First-principles data

Within r²SCAN+rVV10, a C atom (bonded to 3 C, and to W of the surface) of intact adsorbed Ru(EtCp)2 on bare W(110) (coverage 0.88 per nm²) (remark: partly dissociated, with a bond stretched by over 18%) is found to have a shortest C–C bond length of 1.50 Å, a maximum C–C bond length of 1.54 Å, a C–W bond length to the surface of 2.20 Å and a height h above the top non-H atom of the adsorbate-free slab of 2.2 Å.
Within r²SCAN+rVV10, a surface C atom (bonded to 3 C, and to Cl of the adsorbate; 0.1 Å above the adsorbate-free surface's top heavy atom) beside intact adsorbed HfCl4 on clean diamond(100)-(2×1) surface with symmetric dimers (at a coverage of 0.99/nm²) (remark: a lower magnetic state wasn't used) is found to have a shortest C–C bond length of 1.52 Å, a maximum C–C bond length of 1.60 Å and a carbon–chlorine bond distance to the adsorbate of 1.84 Å.